Relaxed structures from a DFT study of MoCl2 adsorbed on Mo(110) precovered with 7.1 N per nm²

They can include metastable forms and reference structures, such as a clean host or a free molecule. Learned potentials proposed many of the starting structures, and made any amorphous part.

A slab (Cl2Mo65N8), relaxed in rev-vdW-DF2 with the first 32 atoms held:
75
Lattice="10.9074 0 0 -3.6358 10.2836 0 0 0 25" pbc="T T F"
Mo 0 0 6
Mo 2.727 0 6
Mo 5.454 0 6
Mo 8.181 0 6
Mo -0.909 2.571 6
Mo 1.818 2.571 6
Mo 4.545 2.571 6
Mo 7.272 2.571 6
Mo -1.818 5.142 6
Mo 0.909 5.142 6
Mo 3.636 5.142 6
Mo 6.363 5.142 6
Mo -2.727 7.713 6
Mo 0 7.713 6
Mo 2.727 7.713 6
Mo 5.454 7.713 6
Mo 0.909 1.285 8.226
Mo 3.636 1.285 8.226
Mo 6.363 1.285 8.226
Mo 9.089 1.285 8.226
Mo 0 3.856 8.226
Mo 2.727 3.856 8.226
Mo 5.454 3.856 8.226
Mo 8.181 3.856 8.226
Mo -0.909 6.427 8.226
Mo 1.818 6.427 8.226
Mo 4.545 6.427 8.226
Mo 7.272 6.427 8.226
Mo -1.818 8.998 8.226
Mo 0.909 8.998 8.226
Mo 3.636 8.998 8.226
Mo 6.363 8.998 8.226
Mo 0.007 0.032 10.41
Mo 8.186 0.002 10.43
Mo 1.815 2.545 10.436
Mo 3.612 5.141 10.385
Mo 5.452 7.756 10.42
Mo 4.524 2.586 10.522
Mo 7.256 2.597 10.473
Mo 9.991 2.578 10.46
Mo -1.814 5.136 10.469
Mo 0.899 5.125 10.46
Mo 6.339 5.165 10.516
Mo 0.022 7.693 10.452
Mo 2.736 7.709 10.488
Mo 8.183 7.698 10.479
Mo -0.907 10.267 10.477
Mo 1.863 10.263 10.48
Mo 3.78 1.085 12.606
Mo 9.078 1.359 12.619
Mo 1.927 6.226 12.578
Mo -1.819 8.918 12.643
Mo 6.532 1.665 12.727
Mo 2.596 3.574 12.717
Mo -0.023 3.753 12.659
Mo 5.183 4.133 12.744
Mo 7.225 6.525 12.653
Mo 4.597 6.694 12.69
Mo 6.36 9.121 12.703
Mo 3.598 9.181 12.712
Mo 0.972 1.18 12.827
Mo -0.932 6.319 12.835
Mo 0.834 8.587 12.76
N 1.861 10.274 12.775
Mo 8.089 4.068 12.893
N 3.523 5.172 13.444
N 2.498 1.968 13.799
N -0.547 2.17 13.757
N 6.545 3.261 13.822
N -3.092 9.809 13.822
N -1.345 4.77 13.88
N -0.538 7.93 13.883
Mo 5.375 7.929 14.598
Cl 7.278 6.686 15.231
Cl 3.525 9.243 15.293
